Calculated properties

## HfPt2Se3Te3 (P3m1)
rVV10 results
minimum optical phonon frequency ω_min at the Γ point (imaginary modes negative): 21.97 1/cm

## barium monoferrite (BaFe2S4)
HSE03 results
minimum optical phonon frequency ω_min at the Γ point (imaginary modes negative): -47.41 1/cm

## PoTeSe4 (P2/m), shear strain of +5.4% between the [100] and [010] directions
LDA results
minimum optical phonon frequency ω_min at the Γ point (imaginary modes negative): 18.78 1/cm

## LaRhGa (C2/m)
PBEsol results
minimum optical phonon frequency ω_min at the Γ point (imaginary modes negative): 52.53 1/cm

## vacancy-ordered double perovskite cesium tellurium iodide
r2SCAN results
minimum optical phonon frequency ω_min at the Γ point (imaginary modes negative): 12.91 1/cm
mean high-frequency relative permittivity: 4.795
polarization-averaged long-wavelength refractive index: 2.190
birefringence (ne − no): 0.000

## Hf4BN (Cmmm)
SevenNet-0 (machine-learned potential) results
minimum optical phonon frequency ω_min at the Γ point (imaginary modes negative): -31.34 1/cm

## SrAg2S2 (I41/amd), +2% uniaxial strain along [110]
HSE06 results
minimum optical phonon frequency ω_min at the Γ point (imaginary modes negative): 21.63 1/cm

## FrAgCuPo2 (I-4m2)
HSE06 results
minimum optical phonon frequency ω_min at the Γ point (imaginary modes negative): 31.44 1/cm

## K2NaZnF6 (Fm-3m)
PBEsol results
remark: doubtful: two programs disagree under PBEsol
minimum optical phonon frequency ω_min at the Γ point (imaginary modes negative): -37.87 1/cm

## HP-LaPdSn, +4.5% axial strain along [11-20] at fixed cross-section
CHGNet 0.3.0 (machine-learned potential) results
minimum optical phonon frequency ω_min at the Γ point (imaginary modes negative): 18.74 1/cm

## Sc2Co3Ga (R-3m), at 5 GPa
PBEsol results
minimum optical phonon frequency ω_min at the Γ point (imaginary modes negative): 109.6 1/cm

## Sc3Ru2Ni (P4/mmm)
SevenNet-0 (machine-learned potential) results
minimum optical phonon frequency ω_min at the Γ point (imaginary modes negative): 58.61 1/cm

## Cu2Al3 (P-3m1), shear strain of +3.6% between the [11-20] and [0001] directions
PET-OMat-S (machine-learned potential) results
minimum optical phonon frequency ω_min at the Γ point (imaginary modes negative): 117.4 1/cm

## NaScW2O8 (I-4)
r2SCAN results
minimum optical phonon frequency ω_min at the Γ point (imaginary modes negative): 87.90 1/cm

## MnRuAl (P4/nmm), on the lattice of MnFeAl
r2SCAN results
minimum optical phonon frequency ω_min at the Γ point (imaginary modes negative): 164.4 1/cm

## BaTaNbO6 (Cm)
PBEsol results
minimum optical phonon frequency ω_min at the Γ point (imaginary modes negative): 80.81 1/cm
mean high-frequency relative permittivity: 4.089
polarization-averaged long-wavelength refractive index: 2.022